We ran WC on Lu3GaSiGe3O14 in C2/m (remark: doubtful: it includes the strain energy of another functional's geometry) and found that its energy of mixing from Lu4SiGe3O14 and Ga4SiGe3O14 in the R-3m structure is -6.083 meV/atom.